Computed values

When a (101)-oriented surface of Sc4TiIn5 (space group P4/mmm) (9.3 Å thin film) is calculated with SOGGA, the total magnetic moment per atom is 0.09 μB/atom.

We ran MVS on Fe substituting for Ti in Ba2ZrTiO6 (space group P4mm) (1 in 4) and found that its total spin moment m_s of the cell is 4 μB and its maximum local spin moment is 3.422 μB.

We ran MACE-MPA-0 (machine-learned potential) on V5Cr4Zn (space group P4/mmm) and found that its lowest Γ-point phonon frequency excluding acoustic modes (imaginary reported as negative) is 60.73 cm⁻¹.

We ran mBEEF on ordered Sn0.5Ge0.5 (space group Cm) and found that its electronic density of states near the Fermi level (within about 0.4 eV) is 0.081 states/eV per atom.

We ran DFT (PBEsol) on a (110)-oriented surface of ScHfRuCo (space group P4mm) (6.7 Å thin film) and found that its electronic density of states near the Fermi level (within about 0.2 eV) is 0.974 states/eV per atom and its maximum local spin moment is 0.000 μB.

When Ga2GeO5 (space group Pnnm) is calculated with r²SCAN+rVV10 (remark: doubtful: it includes the strain energy of another functional's geometry), the ΔH_f is -2.04 eV atom⁻¹.

When a (110)-oriented surface of Y3Au2Ga (space group P4/mmm) (10.0 Å thin film) is calculated with PET-OMat-S (machine-learned potential), the specific surface energy is 0.88 J/m^2.

We ran DFT (r2SCAN) on a Ge-on-P substitution in BaTiP2S8 (space group P-3) (on 1 of 6 sublattice sites) and found that its unit-cell edge length a is 5.994 angstrom, its unit-cell parameter c is 8.625 angstrom, its average distance from the dopant site to its 4 nearest neighbors is 2.207 angstrom and its volume change per atom is 0.704 %.

When a (100)-oriented surface of BaMg5Au2 (space group Immm) (10.8 Å thin film) is calculated with DFT (PBEsol), the specific surface energy is 0.79 J/m^2.

When a (010)-oriented surface of In2Ga2BAs5 (space group Cm) (4.0 Å thin film) is calculated with hybrid DFT (HSE06), the calculated electronic band gap is 2.07 eV.

We ran DFT (r2SCAN) on the (100) surface of AuAg2SiSe4 (space group I-42m) (8.7 Å film) and found that its specific surface energy is 0.27 J/m^2.

We ran HISS on a (10-11)-oriented surface of Nb3W2Mo2 (space group R-3m) (3.8 Å thin film) and found that its E_vac − E_F is 4.03 eV.

When a (100)-oriented film of W3Al8 (~13 Å thick ({320} of the parent tetragonal lattice)) is calculated with DFT (PBEsol), the unit-cell edge length a is 3.659 angstrom, the unit-cell edge length b is 10.02 angstrom, the mean nearest-neighbour (NN) spacing is 2.634 angstrom and the out-of-plane distance between the outermost atoms is 12.93 angstrom.

We ran TM on an atomically thin sheet of V2Se (space group P4/nmm) (1 layer thick) and found that its E_vac − E_F is 3.98 eV.

When a (110)-oriented surface of HfTiPdCu (space group P4mm) (6.8 Å thin film) is calculated with DFT (r2SCAN), the mean nearest-neighbour (NN) spacing is 2.609 angstrom, the geometric slab thickness excluding atomic radii is 4.588 angstrom and the closest atom–atom distance is 2.510 angstrom.

We ran mTASK on an atomically thin sheet of NbS2H (space group R3m) (1 layer thick) and found that its E_vac − E_CBM is 3.83 eV.

We ran r²SCAN+SOC on an As-on-P substitution in Mo5B2P (space group Fmmm) (on 1 of 4 sublattice sites) and found that its electronic density of states near the Fermi level (within about 0.4 eV) is 0.620 states/eV per atom.

When the (0001) surface of CaIrO3 (space group R-3) (19.4 Å film) is calculated with TASK, the electronic density of states near the Fermi level (within about 0.2 eV) is 0.274 states/eV per atom, the near-E_F spin polarization is -86.45 % and the maximum local spin moment is 0.679 μB.

When a neutral Hf-site vacancy in La2Hf3O9 (space group I23) (28-atom simulation cell, with respect to the elemental phases) is calculated with SevenNet-l3i5 (machine-learned potential), the energy of formation is 14.47 eV.

We ran DFT (r2SCAN) on a neutral S-site vacancy (next to 3 Mo) in NbMo3S3Se5 (space group Cm) (24-atom simulation cell, with respect to the elemental phases) (remark: doubtful: it includes the strain energy of another functional's geometry) and found that its energy of formation is 3.37 eV.

When a (001)-oriented surface of AgPbAsS3 (space group P21/c) (3.6 Å thin film) is calculated with HISS+SOC, the calculated electronic band gap is 2.57 eV.

We ran WC on a (0001)-oriented surface of Sc4Co2Au (space group R-3m) (21.3 Å thin film) (remark: doubtful: it includes the strain energy of another functional's geometry) and found that its specific surface energy is 1.27 J/m^2.

We ran HISS on the (101) surface of TiAu2 (space group I4/mmm) (9.5 Å film) and found that its total magnetic moment per atom is 0.49 μB/atom.

When a (110)-oriented surface of Y5PtAu4 (space group P4/mmm) (10.0 Å thin film) is calculated with DFT (PBEsol), the specific surface energy is 1.10 J/m^2.